First-principles data

At the r²SCAN level, Si substituting for Hf neighboring Si substituting for Hf in monoclinic hafnium(IV) oxide (No. 14) shows a metastable (0/1-) level relative to the valence band maximum of 4.08 eV, a metastable (1-/2-) level relative to the valence band maximum of 4.05 eV and a metastable (2-/3-) level relative to the valence band maximum of 4.76 eV.